Simulation summary

[r2SCAN molecular dynamics] chlorinated rutile TiO2(110), with 2.6 terminal Cl and 2.6 bridging Cl per nm², recoil ejection of Cl from the surface, kick along the outward normal to the Cl atom, which has 1 Cl-Ti bond to the surface and is outermost, 1.15 nm² cell at 0 K, one trajectory after a recoil of 4.646 eV: mag. moment on the Cl (atomic spheres, 10.49 fs) = 0.00 μ_B, mag. moment on the Cl (atomic spheres, 23.58 fs) = 0.00 μ_B, mag. moment on the Cl (atomic spheres, 40.05 fs) = 0.00 μ_B, mag. moment on the Cl (atomic spheres, 58.05 fs) = 0.32 μ_B, mag. moment on the Cl (atomic spheres, 82.05 fs) = 0.42 μ_B